| formula | theory | remark | result |
|---|---|---|---|
| loss of one H atom from adsorbed CH3N(CH2)CHCHNCH3 to the Co/Si-terminated CoSi(100) surface, leaving CH3N(CH)CHCHNCH3* and H* | harmonic transition-state theory on r²SCAN+rVV10//rev-vdW-DF2 | the same calculation in rev-vdW-DF2 missed its lab check on barriers; the slab's lower magnetic state isn't used | log10 of the forward rate constant in s⁻¹ at 200 °C 8.4; log10 of the forward rate constant in s⁻¹ at 300 °C 9.3; log10 of the forward rate constant in s⁻¹ at 400 °C 10.0; log10 of the reverse rate constant in s⁻¹ at 300 °C, per site at unit coverages 9.5 |
| CH3CCH3* → CH3CCH2* + H* on the Si/Ti-terminated C54-TiSi2(131) surface (lattice parameters a < b < c) | harmonic transition-state theory on optB88-vdW//rev-vdW-DF2 | the same calculation in rev-vdW-DF2 missed its lab check on barriers | log10 of the forward rate constant in s⁻¹ at 200 °C 8.8; log10 of the forward rate constant in s⁻¹ at 300 °C 9.6; log10 of the forward rate constant in s⁻¹ at 400 °C 10.1; log10 of the reverse rate constant in s⁻¹ at 300 °C, per site at unit coverages 9.1 |
| loss of one H atom from adsorbed CH3CH(CH3)NCHCH3 to the Al/Ni-terminated NiAl(110) surface, leaving CH3CH(CH3)NCCH3* and H* | harmonic transition-state theory on RPBE//rev-vdW-DF2 | - | log10 of the forward rate constant in s⁻¹ at 200 °C 1.4; log10 of the forward rate constant in s⁻¹ at 300 °C 3.2; log10 of the forward rate constant in s⁻¹ at 400 °C 4.5; log10 of the reverse rate constant in s⁻¹ at 300 °C, per site at unit coverages 3.8; log10 γ at 300 °C, γ = reaction probability per gas-surface collision -14.7 |
| the reaction CHCHC* → CHC* + CH* on Ir(111) | harmonic transition-state theory on optB88-vdW//rev-vdW-DF2 | the same calculation in rev-vdW-DF2 missed its lab check on barriers | log10 of the forward rate constant in s⁻¹ at 200 °C 0.4; log10 of the forward rate constant in s⁻¹ at 300 °C 2.7; log10 of the forward rate constant in s⁻¹ at 400 °C 4.3; log10 of the reverse rate constant in s⁻¹ at 300 °C, per site at unit coverages 2.0 |
| loss of one I atom from adsorbed SiH3I to the Ni/Si-terminated NiSi(111) surface, leaving SiH3* and I* | harmonic transition-state theory on optB88-vdW//rev-vdW-DF2 | the same calculation in rev-vdW-DF2 missed its lab check on barriers; the saddle is mainly another motion than the bond's breaking | log10 of the forward rate constant in s⁻¹ at 200 °C 9.2; log10 of the forward rate constant in s⁻¹ at 300 °C 9.6; log10 of the forward rate constant in s⁻¹ at 400 °C 9.9; log10 of the reverse rate constant in s⁻¹ at 300 °C, per site at unit coverages -2.2; log10 γ at 300 °C, γ = reaction probability per gas-surface collision -1.2 |
| loss of one Br atom from adsorbed Al(CH3)3Br to the Al/Sc-terminated Al3Sc(111) surface, leaving Al(CH3)3* and Br* | harmonic transition-state theory on optB88-vdW//rev-vdW-DF2 | the same calculation in rev-vdW-DF2 missed its lab check on barriers; an adsorbate has partly split | log10 of the forward rate constant in s⁻¹ at 200 °C 11.8; log10 of the forward rate constant in s⁻¹ at 300 °C 11.9; log10 of the forward rate constant in s⁻¹ at 400 °C 12.0 |
| elementary step CHCO* + * → CH* + CO* on Mo(111) | harmonic transition-state theory on r²SCAN+rVV10//rev-vdW-DF2 | the same calculation in rev-vdW-DF2 missed its lab check on barriers | log10 of the forward rate constant in s⁻¹ at 200 °C 7.7; log10 of the forward rate constant in s⁻¹ at 300 °C 8.7; log10 of the forward rate constant in s⁻¹ at 400 °C 9.4; log10 of the reverse rate constant in s⁻¹ at 300 °C, per site at unit coverages 10.2 |
| CH2NH2* → CH2* + NH2* on Al/Co-terminated CoAl(110) | harmonic transition-state theory on rev-vdW-DF2 | this method missed its lab check on barriers | log10 of the forward rate constant in s⁻¹ at 200 °C 7.1; log10 of the forward rate constant in s⁻¹ at 300 °C 8.3; log10 of the forward rate constant in s⁻¹ at 400 °C 9.1; log10 of the reverse rate constant in s⁻¹ at 300 °C, per site at unit coverages 3.8 |